wurtzite gallium nitride [P6$_{3}$mc], Mn–vacancy defect pair (Mn$_\text{Ga}$–V$_\text{N}$), charge +2, spin 3/2, about Cs symmetry, nucleus: Ga with 4 N at 1.93 to 1.95 Å, 3.24 Å from the atom with the most spin, mean of 2 alike; r2SCAN on HSE06 geometries (remark: may be spin-contaminated; the isotropic part lacks core polarization; in a test radical the isotropic part was over 25% off the all-electron value); isotropic ⁶⁹Ga hyperfine coupling a 27.4 MHz; axial ⁶⁹Ga hyperfine coupling b (A∥ = a + 2b) 1.91 MHz